Simulation summary

crystal & space group & method & result \\
\hline
lithium chromium bromide (Li$_{5}$CrBr$_{8}$) & Cmmm, No. 65 & r2SCAN+U & mean on site force constant (Li) 21 N/m; mean on site force constant (Cr) 181 N/m; mean on site force constant (Br) 59 N/m \\
M'-type thulium tantalate & - & DFT-r2SCAN & mean on site force constant (Tm) 224 N/m; mean on site force constant (Ta) 596 N/m; mean on site force constant (O) 241 N/m \\
antimony selenide (Sb$_{2}$Se$_{3}$) & P2$_{1}$/c, No. 14 & r2SCAN+rVV10 & mean on site force constant (Sb) 120 N/m; mean on site force constant (Se) 93 N/m \\
C14 MoBe$_{2}$ & P6$_{3}$/mmc, No. 194 & DFT-r2SCAN & mean on site force constant (Mo) 278 N/m; mean on site force constant (Be) 145 N/m \\
6H-Ba$_{3}$CoSb$_{2}$O$_{9}$ & - & r2SCAN+U & mean on site force constant (Ba) 89 N/m; mean on site force constant (Co) 146 N/m; mean on site force constant (Sb) 613 N/m; mean on site force constant (O) 179 N/m \\
indium aluminum chromium sulfide (InAl$_{2}$CrS$_{6}$) & C2/c, No. 15 & DFT-r2SCAN & mean on site force constant (In) 126 N/m; mean on site force constant (Al) 201 N/m; mean on site force constant (Cr) 170 N/m; mean on site force constant (S) 148 N/m \\
MgGe(BO3)2 & R-3 & DFT-r2SCAN & mean on site force constant (Mg) 144 N/m; mean on site force constant (Ge) 439 N/m; mean on site force constant (B) 635 N/m; mean on site force constant (O) 375 N/m \\
NbO$_{2}$I & Pnma, No. 62 & r2SCAN+rVV10 & mean on site force constant (Nb) 441 N/m; mean on site force constant (O) 238 N/m; mean on site force constant (I) 74 N/m \\
LaRu2Al2B & P4/mmm & DFT-r2SCAN & mean on site force constant (La) 108 N/m; mean on site force constant (Ru) 241 N/m; mean on site force constant (Al) 133 N/m; mean on site force constant (B) 189 N/m \\
SnGeTe$_{3}$ & P$\bar{3}$1m, No. 162 & r2SCAN+rVV10 & mean on site force constant (Sn) 67 N/m; mean on site force constant (Ge) 172 N/m; mean on site force constant (Te) 80 N/m \\
MnP2O8 & C2/c & r2SCAN+U & mean on site force constant (Mn) 490 N/m; mean on site force constant (P) 954 N/m; mean on site force constant (O) 362 N/m \\
perovskite dysprosium manganite & - & r2SCAN+U & mean on site force constant (Dy) 220 N/m; mean on site force constant (Mn) 336 N/m; mean on site force constant (O) 182 N/m \\
G-phase Ta$_{6}$Co$_{16}$Si$_{7}$ & - & DFT-r2SCAN & mean on site force constant (Ta) 169 N/m; mean on site force constant (Co) 225 N/m; mean on site force constant (Si) 231 N/m \\
Na$_{3}$SbSe$_{3}$ & P2$_{1}$3, No. 198 & r2SCAN+rVV10 & mean on site force constant (Na) 27 N/m; mean on site force constant (Sb) 149 N/m; mean on site force constant (Se) 75 N/m \\
H2SeO4 & P212121 & r2SCAN+rVV10 & mean on site force constant (H) 200 N/m; mean on site force constant (Se) 955 N/m; mean on site force constant (O) 345 N/m \\
yttrium manganese germanide (YMnGe) & Pnma, No. 62 & DFT-r2SCAN & mean on site force constant (Y) 113 N/m; mean on site force constant (Mn) 90 N/m; mean on site force constant (Ge) 117 N/m \\
Cu2MnGaSe4 & I-42m & DFT-r2SCAN & mean on site force constant (Cu) 76 N/m; mean on site force constant (Mn) 111 N/m; mean on site force constant (Ga) 139 N/m; mean on site force constant (Se) 131 N/m \\
AlPSe4 & P-42c & r2SCAN+rVV10 & mean on site force constant (Al) 177 N/m; mean on site force constant (P) 286 N/m; mean on site force constant (Se) 136 N/m \\
DyK$_{3}$Si$_{2}$O$_{7}$ & P6$_{3}$/mcm, No. 193 & DFT-r2SCAN & mean on site force constant (K) 43 N/m; mean on site force constant (Dy) 270 N/m; mean on site force constant (Si) 744 N/m; mean on site force constant (O) 281 N/m \\
barium bismuth oxide (Ba$_{10}$Bi$_{4}$O$_{3}$) & I4/mmm, No. 139 & r2SCAN+rVV10 & mean on site force constant (Ba) 54 N/m; mean on site force constant (Bi) 50 N/m; mean on site force constant (O) 54 N/m \\
sodium palladium hydride (Na$_{2}$PdH$_{4}$) & I4/mmm, No. 139 & DFT-r2SCAN & mean on site force constant (Na) 34 N/m; mean on site force constant (Pd) 315 N/m; mean on site force constant (H) 82 N/m \\
Na4CoTeO6 & P2/c & r2SCAN+U & mean on site force constant (Na) 74 N/m; mean on site force constant (Co) 159 N/m; mean on site force constant (Te) 713 N/m; mean on site force constant (O) 195 N/m \\
AgBSe2 & P-1 & r2SCAN+rVV10 & mean on site force constant (Ag) 60 N/m; mean on site force constant (B) 233 N/m; mean on site force constant (Se) 160 N/m \\
potassium selenate tellurate (K$_{2}$(H$_{6}$TeO$_{6}$)(SeO$_{4}$)) & C2/c, No. 15 & DFT-r2SCAN & mean on site force constant (K) 30 N/m; mean on site force constant (H) 235 N/m; mean on site force constant (Te) 837 N/m; mean on site force constant (Se) 960 N/m; mean on site force constant (O) 337 N/m \\